According to PBEsol+DMFT, the (100) surface of FeIr₂Ni (No. 119) (5.5 Å slab) has a largest persistent d-electron local moment in the paramagnet of 2.635 μB and a max. d-shell μ_inst of 2.834 μB.